PET-OMAD-S (machine-learned potential) run on tetragonal SrNi2Si2N (space group I4/mmm, #139), substitutional barium on the strontium site, 1 out of 5 finished: substitution energy = 0.48 eV
r²SCAN+D3(BJ)-ATM+SOC run on orthorhombic BiInS3 (space group Pnma, #62), substitutional cadmium on the bismuth site, 1 out of 8 (remark: doubtful: it includes the strain energy of another functional's geometry) finished: substitution energy = 0.87 eV
OFR2 run on Hf2NbPd9 (space group P4/mmm), Zr substituting for Hf, 1 in 4 (remark: doubtful: it includes the strain energy of another functional's geometry) finished: substitution energy = 0.23 eV
WC run on triclinic ordered CuIn0.5Al0.5SSe (space group P1, #1), substitutional lead on the indium site, 1 out of 4 (remark: doubtful: it includes the strain energy of another functional's geometry) finished: substitution energy = 1.19 eV
LDA run on rhombohedral Ta2RhC (space group R-3m, #166), substitutional molybdenum on the tantalum site, 1 out of 14 (remark: doubtful: it includes the strain energy of another functional's geometry) finished: substitution energy = 0.87 eV
PET-OMat-S (machine-learned potential) run on tetragonal Ba2CaMg3 (space group P4/mmm, #123), substitutional strontium on the calcium site, 1 out of 4 finished: substitution energy = 0.04 eV
HSE06 run on orthorhombic SrCaPb (space group Pnma, #62), substitutional tin on the lead site, 1 out of 8 (remark: doubtful: it includes the strain energy of another functional's geometry) finished: substitution energy = -0.16 eV
HSE06 run on Ti3Ir2In3 (space group P-62m), Sc substituting for Ti, 1 in 9 finished: substitution energy = -0.42 eV
r²SCAN+D3(BJ) run on monoclinic In2Al3BAs6 (space group Cm, #8), substitutional silicon on the indium site (site 2 of 2), 1 out of 6 finished: substitution energy = 1.00 eV
r²SCAN+SOC run on monoclinic Ca2Zn3In (space group Cm, #8), substitutional mercury on the indium site, 1 out of 4 (remark: doubtful: it includes the strain energy of another functional's geometry) finished: substitution energy = -0.11 eV
PBEsol run on tetragonal SnHg3Se4 (space group I-42m, #121), substitutional lithium on the mercury site (site 2 of 2), 1 out of 12 finished: substitution energy = -1.76 eV
MS-B86bl run on orthorhombic Hf5IrGa2 (space group Fmmm, #69), substitutional zirconium on the hafnium site (6-fold site), 1 out of 20 (remark: doubtful: it includes the strain energy of another functional's geometry) finished: substitution energy = -0.10 eV
PET-OMat-S+D3(BJ) (machine-learned potential) run on tetragonal YbMnSb2 (space group P4/nmm, #129), substitutional cadmium on the antimony site (8-fold site), 1 out of 16 finished: substitution energy = 0.25 eV
HSE06 run on trigonal Ti10Si7 (space group P-31m, #162), substitutional arsenic on the silicon site (12-fold site), 1 out of 14 finished: substitution energy = -0.72 eV
AM05 run on monoclinic K2Hg2SO3Cl4 (space group P21/m, #11), substitutional indium on the mercury site (next to 2 Cl), 1 out of 4 (remark: doubtful: it includes the strain energy of another functional's geometry) finished: substitution energy = -0.47 eV
LDA run on 211 MAX phase Nb2AlC, substitutional gold on the aluminum site, 1 out of 8 (remark: doubtful: it includes the strain energy of another functional's geometry) finished: substitution energy = 0.65 eV